DFT results

DFT-r2SCAN gives the (100) surface of NiCu5 [C2/m] (3.8 Å film) a mean distance to the nearest neighbour of 2.428 Å, a distance between the film's outermost nuclei of 2.400 Å and a shortest distance between two atoms of 2.400 Å.
DFT-HSE06 predicts that the point defect Y(Sc) (site 1 of 3) in Sc3In3AlN7 [R3m] (substituted fraction x = 1/9) (remark: doubtful: it includes the strain energy of another functional's geometry) has a substitution energy of 0.93 eV.